HSE06 on r²SCAN geometries run on amorphous In-Ga-Zn oxide (In:Ga:Zn = 10:1:1), O atom (bonded to 4 In; 2.36 Å from the defect) at an O vacancy holding one H (charge -1; as H on metal; the missing O was bonded to 4 In; nearest metals In at 2.2 Å, In at 2.4 Å, In at 2.5 Å, In at 2.6 Å and In at 2.6 Å) (remark: such values missed their lab check; a learned potential made the glass; it may ionize in a larger cell; metals trap two of the electrons, and in HSE06 such forms are almost never as stable as charge +1) finished: quadrupole coupling C_Q of ¹⁷O = 2.44 MHz
r2SCAN meta-GGA run on amorphous In-Ga-Zn oxide (In:Ga:Zn = 4:1:1), O atom (neighbours Ga at 1.86 Å (which has 4 O), Zn at 2.12 Å (4 O), In at 2.16 Å (5 O), Zn at 2.18 Å (4 O); 2.54 Å from the defect) at an O vacancy (charge +2; the missing O was bonded to 1 In, 1 Ga and 2 Zn; nearest metals In at 2.3 Å, Zn at 2.4 Å, Zn at 2.5 Å, Ga at 3.1 Å and Zn at 3.2 Å) (remark: such values missed their lab check; a learned potential made the glass; includes a lasting rearrangement of the glass; the sign means little, as η is near 1) finished: quadrupole coupling C_Q of ¹⁷O = 2.75 MHz, field-gradient asymmetry η = 0.97